Simulation summary

Q: What does r²SCAN+rVV10 with HSE06 band edges give for a substitutional strontium impurity at the indium site (Sr_In) in InP (indium phosphide) (remark: this method missed its lab check)?
A: The upper limit of the stable charge-state range is 1 e and the lowest stable defect charge state is -1 e.

Q: What does LAK on r²SCAN geometries give for a Zn atom (bonded to 4 O; 3.37 Å from the defect) at interstitial H (charge +1; as a hydroxyl; nearest metals In at 2.5 Å, In at 2.6 Å, In at 2.7 Å, Zn at 2.9 Å and Ga at 3.2 Å) in a-InGaZnO4 at a low density of 4.75 g/cm³ (remark: such values missed their lab check; a learned potential made the glass)?
A: The ⁶⁷Zn NMR quadrupolar coupling parameter C_Q is 27.6 MHz.

Task: estimate the PBEsol on r²SCAN geometries result for the O recoil in Si2N2O (disilicon dinitride oxide) (sinoite structure, axes c < b < a, bonded to 2 Si, 200-atom cell at 0 K, kicked about 3° off [0-10], 100° from pointing at a bonded neighbour, one trajectory after a recoil of 13.1 eV) (remark: not checked against measurements).
Answer: maximum potential energy along the trajectory relative to the perfect crystal 10.73 eV

Task: estimate the DFT-r2SCAN result for the I3 (T2) stacking fault on (0001) in Cd (P63/mmc) (remark: not checked against measurements).
Answer: fault energy per unit area 51.4 mJ/m² and unrelaxed fault energy 48.8 mJ/m²

Q: What does r²SCAN+rVV10 give for SiMe3(NMe2) adsorbed on Si0.5Ge0.5(100), with OH on each dimer's Si and H on its Ge, on alternate sides of the row (coverage 0.82 per nm², intact) (remark: not checked against measurements; one random arrangement of the alloy)?
A: The E_slab+ads − E_slab − E_ads,free is -0.86 eV.

Task: estimate the r²SCAN+rVV10 result for AlN(10-10), with one OH on each top Al and one H on each top N, after replacing 6.5 OH per nm² by Cl (0.93 nm² cell) (remark: from a provisional projection; the starting surface has a lower form).
Answer: mean Cl-Al ICOHP for added Cl bonded to 1 Al -7.44 eV and mean chlorine–aluminum bond order (ICOBI) for added chlorine bound to 1 Al 0.86

Task: estimate the DFT-PBEsol result for polar orthorhombic Hf0.5Zr0.5O2 whose cation sites are 12.5% Gd and 6.25% Ge, with 3.12% of the O sites vacant to compensate (stress-free, one quasi-random Hf13Zr13Gd4Ge2O62 cell, single domain, axis 1 the long one and 3 along the polarization as counted from fluorite) (remark: not checked against measurements).
Answer: stress-form piezoelectric constant (e33) -0.60 C/m2, stress-form piezoelectric constant (e31) -0.08 C/m2, stress-form piezoelectric constant (e32) -0.67 C/m2, stress-form piezoelectric constant (e15) 0.31 C/m2 and stress-form piezoelectric constant (e24) 0.95 C/m2

Task: estimate the r²SCAN+rVV10 result for one He atom on free-standing monolayer 1H-WS2 with two S vacancies, one in each face and as close as they can be (at the transition state for passing through) (remark: bonds of the sheet break open).
Answer: calculated zone-center energy gap in a periodic sheet of 79 atoms 0.70 eV

Task: estimate the ωB97M-V//ωB97X-D3(BJ) result for formation of rearranged PH(CF3)⁺ from PH2(CF3)⁺ by H-atom loss in the gas phase (remark: not checked against measurements).
Answer: ΔE of dissociation at 0 K 1.49 eV

Task: estimate the r²SCAN+rVV10 with HSE06 band edges result for the oxygen interstitial (O_i) in α-arsenic triselenide (remark: a lower state may be missing; such peaks were too low in GaN).
Answer: luminescence peak if a centre of charge -2 captures a hole radiatively 0.68 eV

Q: What does PBE0-D3(BJ)//ωB97X-D3(BJ) give for the gas-phase dissociative ionization e⁻ + NbCl4(NHMe) → NbCl4 + NHMe⁺ (rearranged) + 2 e⁻ (remark: not checked against measurements)?
A: The 0 K thermochemical threshold energy is 8.63 eV.

Q: What does r²SCAN on r²SCAN+rVV10 geometries give for a C atom (in CH3O; bonded to 3 H and O) of the adsorbed product of the step MeOH → OMe* + H* (MeOH dissociates at a bond to H) on Mo(110)-(2×1) with 0.5 ML of O in threefold hollow sites (coverage 0.89 per nm²) (remark: the product may have lower forms)?
A: The ground-state Bader charge of C is 0.41 e, the Bader charge on C in the core-hole state, including the charge of the hole is -0.64 e and the Bader electron gain ΔN of the adsorbate in response to core ionization (overestimates the transferred charge) is 0.42.

Task: estimate the optB88-vdW//rev-vdW-DF2 result for CH2C(O)CHCCHC(ads) on Ir(111) (remark: the same calculation in rev-vdW-DF2 missed its lab check).
Answer: formation energy (gas-phase references: CH4, H2O, H2) 6.09 eV

Q: What does ωB97X-D3(BJ) give for gaseous SiF2(OtBu) (name: (tert-butoxo)difluorosilicon)?
A: The ZPE is 3.624 eV.

Task: estimate the optB88-vdW on rev-vdW-DF2 geometries result for an ordered monolayer of the carboxylic acid C5H10O2 (R-COOH → RCOO* + H*, R = butyl, H* on a surface anion) on unmodified WO3(001) in the monoclinic phase (remark: this kind of calculation missed its lab check; at one density or more, protons moved, so the layer isn't quite the equation's product).
Answer: surface density that minimises the energy per molecule, of the two values 1.84 and 3.69 1.84 molecules/nm²

Q: What does LAK give for TaPd2 (Immm) (remark: not checked against measurements)?
A: The ballistic conductance per unit area across the (111) plane is 0.873 ×10¹⁵ S/m² and the direction-averaged specific Sharvin conductance is 0.777 ×10¹⁵ S/m².

Task: estimate the transition-state theory on rev-vdW-DF2//r²SCAN+rVV10 (no better than guessing on published processes) result for the initial uptake of HfCl4 after the inhibitor acetic acid (100 Pa; a full layer wherever it stays) on Pt(111) (clean) vs. a-SiO2 (4.1 OH nm⁻²) (precursor at 10 Pa) (remark: this method missed its lab check on sticking probabilities; first steps on ideal surfaces, not a film's selectivity; one patch of a glass that a learned potential made; the slab has a lower form; this approach missed its lab check on selectivity; uptake on Pt(111) is rough; uptake on SiO2 may be too low).
Answer: log10 of the relative uptake rate on Pt(111) versus SiO2 at 150 °C 5.0

Task: estimate the PBE0-D3(BJ)//ωB97X-D3(BJ) result for the gas-phase dissociative ionization e⁻ + Si(NEt2) → Si⁺ + NEt2 + 2 e⁻ (remark: not checked against measurements).
Answer: 0 K thermochemical threshold energy 12.00 eV

Q: What does ωB97X-D3(BJ) give for the transition state of the gas-phase ligand exchange SiHCl3 + SiH2I2 → SiCl3I + SiH3I (singlet path)?
A: The modulus of the imaginary frequency ω‡ is 177 1/cm, the Si–Si distance (additional bond between the reactants) is 2.96 Å, the Mayer bond index of the additional Si–Si bond between the reactant fragments is 0.18 and the Σq_Hirshfeld (atoms of reactant 1) is -0.02 e.

Q: What does PBEsol ΔSCF on r²SCAN+rVV10 geometries give for a surface Zr atom (bonded to 6 O and H, and to Si of the adsorbate; 1.3 Å below the adsorbate-free surface's top heavy atom) beside reacted Si2H6 (split into SiH3 (on O) and SiH3 (on Zr)) on bare monoclinic ZrO2(-111) (coverage 0.75 per nm²) (remark: its lab check passed, but had no case like this; other products may be lower; less sure, as electrons probably drifted into a level that the hole pulls down; less sure for a transition metal in a compound)?
A: The binding energy offset of the zirconium 3d5/2 photoemission peak from the substrate's own peak is -0.05 eV.

Task: estimate the r²SCAN+rVV10 result for InEt3 adsorbed on bare Cu(111) (coverage 0.67 per nm², intact) (remark: at best metastable, as a reacted form is lower in r2SCAN+rVV10).
Answer: net QTAIM charge of the adsorbate -0.12 e and work function change upon adsorption -0.27 eV

Task: estimate the DFT-PBEsol result for the densely packed, square-faceted A step on the (111) facet of NiSi2 (nickel disilicide) (fluorite structure, unreconstructed, terrace ending in a whole Si-Ni-Si layer, one layer high, from the vicinal (112) surface with terraces 8.8 Å wide, third lowest-energy edge termination in PBEsol at midway chemical potentials, whose least coordinated atom is Ni with 4 neighbours, with 1 fewer Si atom per period than the crystal and its terraces would have, mean over the Si atoms with 9 neighbours within 2.80 Å).
Answer: atomic shift from the bulk-truncated position perpendicular to the vicinal plane (positive toward the vacuum) 0.01 Å and mean bond strain with respect to the bulk crystal -0.7 %

Task: estimate the DFT-PBEsol result for substitutional Sb on the Si site at the Si-terminated CoSi2(111)/Ru(0001) coincidence interface (one solute atom per 0.86 nm², matched at 7:13 surface cells, rotated by 5.2°, Ru strained by 2% and 2%) (remark: not checked against measurements; an idealized interface, with no sites tried inside the Ru).
Answer: min E_seg vs. substitutional solute in bulk CoSi2 (E_seg < 0: segregation favored) -0.39 eV

Task: estimate the DFT-r2SCAN result for a substitutional zirconium impurity at the silicon site (Zr_Si) in CoSi2 (cobalt disilicide) (Fm-3m) (remark: not checked against measurements).
Answer: defect formation energy relative to the lowest-energy Zr site at the Co-rich limit where a native defect becomes spontaneous 0.00 eV, defect formation energy relative to the lowest-energy Zr site at the Si-rich limit where a native defect becomes spontaneous 0.26 eV and E_f − E_f,min for Zr sites at mid-range chemical potentials 0.03 eV

Q: What does RPBE//rev-vdW-DF2 give for the reaction CH3CH2CH2CH2* → CH3CH2CH2CH* + H* on Si-terminated C54-TiSi2(111) (remark: not checked against measurements)?
A: The ΔE of reaction with adsorbates at infinite separation is 0.66 eV.

Task: estimate the rev-vdW-DF2 result for Rh(PF3)3* → Rh(PF3)2* + PF3* on Al/Rh-terminated RhAl(110) (remark: this method puts whole depositions too far uphill).
Answer: ΔE of reaction with adsorbates at infinite separation -0.77 eV

Task: estimate the transition-state theory on r²SCAN+rVV10 result for one CO molecule in densified vitreous SiO2 (at one cell's bottleneck, in a ring of 9 Si and 9 O atoms, centred 2.12 Å from the nearest atom of the undisturbed glass, closest contact C to O 2.38 Å) (remark: not checked against measurements; the glass is a bond-switching model; uncertain by an order of magnitude or more; a real film may be far more permeable).
Answer: log10 P at 25 °C for that cell (dilute-gas permeability P in mol/(m·s·Pa)) -49.3, log10 P at 200 °C for that cell (dilute-gas permeability P in mol/(m·s·Pa)) -37.0, log10 P at 400 °C for that cell (dilute-gas permeability P in mol/(m·s·Pa)) -30.7 and log10 P at 900 °C for that cell (dilute-gas permeability P in mol/(m·s·Pa)) -24.3

Q: What does r²SCAN+rVV10 give for a polar o-phase (Pca21) HfO2 (101) film with 8 layers of metal ions and vacuum on both sides (polar axis c, with 4 H2O taken up on each face per 36 Å² cell) (remark: not checked against measurements; it may have no barrier to the lower form; only metastable)?
A: The mean metal–OH distance for OH bonded to 3 metal atoms at the positive polar face is 2.26 Å, the mean Bader charge on OH bonded to 3 cations at the positive polar face is -0.69 e, the mean Bader charge of H2O bound to no cations (at the polarization's positive face) is -0.01 e, the average length of the bond from H2O to its 1 coordinating metal ion at the positive polar termination is 2.32 Å and the mean q_Bader of H2O bound to 1 cation (P+ surface) is 0.00 e.

Q: What does r²SCAN+rVV10 give for the 180° domain wall on (10-10) in wurtzite GaP (the zigzag inversion boundary IDB*)?
A: The mean Ga bond length in the bulk-like region of a domain is 2.355 Å, the mean bond distance around Ga atoms at the domain wall is 2.349 Å and the average Ga bond length at the saddle point of domain-wall motion is 2.332 Å.

Q: What does r²SCAN+rVV10//rev-vdW-DF2 give for CCHCHCHCC* + O* -> CCHCCHCC* + OH* on Ru (10-15) (remark: not checked against measurements)?
A: The ΔE of reaction with adsorbates at infinite separation is 0.85 eV.

Task: estimate the DFT-r2SCAN result for an O atom (bonded to 2 In and 2 Ga at 1.83 to 2.38 Å) in a-In–Ga–Zn–O with cation ratio In:Ga:Zn = 3:1:1 (defect-free, quenched sample 1) (remark: such values missed their lab check; a learned potential made the glass).
Answer: ¹⁷O quadrupolar coupling constant C_Q 2.04 MHz and quadrupole asymmetry parameter η 0.80

Q: What does transition-state theory on r²SCAN+rVV10 give for the reaction BH2* → BH* + H* (decomposition of an adsorbed fragment; the group's H moves to a surface Si atom that is three or more bonds from its site, and its B atom bonds to a surface Si atom that is two bonds from its site) at the two atoms of one dimer (Si-BH2 and Si-H) on otherwise clean Si(001)-2×1, with one P atom in the nearest like top site that isn't bonded to the site (2.36 nm² cell) (remark: this method missed its lab check on barriers; a bare dimer is flat rather than buckled in some state; its electronic state is in doubt; the surface rearranged as it relaxed)?
A: The log10[k(400 °C)/s⁻¹] is 1.1, the log10[k(600 °C)/s⁻¹] is 3.9, the log10[k(800 °C)/s⁻¹] is 5.7 and the log10[k(1000 °C)/s⁻¹] is 6.9.